First-principles data

Q: What does r2SCAN+rVV10 give for an O dangling bond (backed by two Al) near the interface of amorphous Al2O3 on monolayer MoS2 (1.2 Å into the amorphous Al2O3 from interface 1, Fermi level at the VBM of monolayer MoS2, against H2 molecules) (remark: one site in one model; includes a wider rearrangement of the stack; not checked against measurements)?
A: The defect formation energy from the H-passivated site, charge state 0 is 2.94 eV.